[transition-state theory on rev-vdW-DF2//r2SCAN+rVV10] bare TiN(100), reaction MoO2Br2 → MoO2Br* + Br* at a full inhibitor layer of butanethiol (bound by BuSH → C4H9S* + ½ H2; 5.6 per nm²), less one molecule per cell,, 1.78 nm² cell, gas at 10 Pa (remark: not checked against measurements; from a constrained structure, not a true saddle; its electronic state is in doubt; other bonds change too; the inhibitors move aside, over an unknown barrier; the reference layer relaxed to a lower form; the top may be a constrained point on the way into the layer; with estimated vibrations): log10(net TOF / s⁻¹) at 250 °C, without competing reactions = -4.2, log10(net TOF / s⁻¹) at 400 °C, without competing reactions = -3.5, log10(net TOF / s⁻¹) at 550 °C, without competing reactions = -3.5
[transition-state theory on rev-vdW-DF2//r2SCAN+rVV10] bare Ru(0001), reaction TiCl4 → TiCl3* + Cl* at a full inhibitor layer of acetylacetone (enol) (bound by Hacac → C5H7O2* + ½ H2; 2.5 per nm²), less one molecule per cell,, 1.57 nm² cell, gas at 10 Pa (remark: not checked against measurements; from a constrained structure, not a true saddle; other bonds change too; with estimated vibrations): log10(net TOF / s⁻¹) at 150 °C, without competing reactions = 4.3, log10(net TOF / s⁻¹) at 250 °C, without competing reactions = 3.8, log10(net TOF / s⁻¹) at 350 °C, without competing reactions = 1.4
[transition-state theory on optB88-vdW//r2SCAN+rVV10] W (110), bare, reaction Zr(NMe2)4 → Zr(NMe2)3* + NMe2* (Zr(NMe2)4 = tetrakis(dimethylamido)zirconium), A = 1.13 nm², P = 10 Pa (remark: r2SCAN+rVV10 missed its lab check on sticking probabilities; a higher saddle may lie on the way; crowded by its periodic images; the product can fall back, so it assumes a further step that takes 1 s; with estimated vibrations): log10(net TOF / s⁻¹) at 150 °C, without competing reactions = 3.8, log10(net TOF / s⁻¹) at 250 °C, without competing reactions = 3.2, log10(net TOF / s⁻¹) at 350 °C, without competing reactions = 2.7, log10(net TOF / s⁻¹) at 450 °C, without competing reactions = 2.3
[transition-state theory on rev-vdW-DF2//r2SCAN+rVV10] amorphous Al2O3 with 7.2 OH per nm², reaction O-[C3H9Si]* + MoO2Br2 → O-MoO2Br* + [C3H9Si]Br at a full inhibitor layer of (dimethylamino)trimethylsilane (bound by SiMe3(NMe2) + H* → SiC3H9* + C2H7N; 2.7 per nm²), less one molecule per cell,, 1.11 nm² cell, gas at 10 Pa (remark: not checked against measurements; one patch of a glass that a learned potential made; the slab has a lower form; with estimated vibrations): log10(net TOF / s⁻¹) at 250 °C, without competing reactions = -3.8, log10(net TOF / s⁻¹) at 400 °C, without competing reactions = -3.0, log10(net TOF / s⁻¹) at 550 °C, without competing reactions = -2.5